| Compound | Symmetry | System | Functional | Remark | Result |
|---|---|---|---|---|---|
| CuO | - | free-standing 2D crystal, fixed SnO cell | DFT-PBEsol | - | electron work function 4.8 eV |
| cuprite Cu2O | - | - | DFT-r2SCAN | doubtful | frequency of the lowest Γ-point optical mode (negative values denote imaginary frequencies) 71.44 cm⁻¹ |
| ordered Si0.5Ge0.3Sn0.2 | R3m | +0.75% equibiaxial strain in (0001) | GFN1-xTB (tight binding) | - | average volume per atom 25 Å³/atom |
| AlB3N3P | P3m1 | - | PBE+D3(BJ) | - | unit-cell parameter a 2.568 Å; c-axis lattice parameter 11.56 Å; density 3.329 g cm⁻³; mean nearest-neighbour distance 1.675 Å |
| TaWMo2Se8 | P3m1 | -1% biaxial strain in the (0001) plane | PBE+D3(BJ) | - | unit-cell parameter a 3.284 Å; c-axis lattice parameter 25.48 Å; density 8.293 g cm⁻³; mean nearest-neighbour distance 2.540 Å; min. Mo–1NN distance 2.528 Å; maximum distance from Mo to its first-shell neighbors 2.529 Å |
| ordered Sn1.5Si0.5C | P3m1 | fixed Ge3SiC2 cell | rVV10 | doubtful | DOS near EF (about ±0.2 eV) 0.270 states/eV per atom |
| Bi2IrCoO6 | P4mm | - | revPBE | - | DOS near EF (about ±0.2 eV) 0.682 states/eV per atom; spin polarization near the Fermi level -72.81 %; maximum site-projected spin moment 2.140 μ_B |
| ZrWS2Se2 | - | free-standing 2D crystal | DFT-r2SCAN | doubtful | electron work function 5.2 eV |
| Al5GaP6 | P31m | +1.6% (0001) biaxial strain, out-of-plane dimension fixed | DFT-PBEsol | - | E_strain 6.745 meV atom⁻¹; ⟨σ∥⟩ (tension positive) 3.188 GPa |
| ordered Sn0.75Ge0.25O2 | Immm | +1.5% [010] uniaxial strain, lateral dimensions fixed | rigid-ion Morse (force field) | - | E_strain 3.177 meV atom⁻¹; longitudinal stress in uniaxial tension (+) or compression (−) 5.854 GPa |
| BaLaScO4 | I4mm | - | GW (G₀W₀@PBE) | - | theoretical VBM–CBM gap 4.7 eV |
| Sm2NiC4 | Ibam | - | DFT-PBE | - | enthalpy of formation -0.2 eV per atom |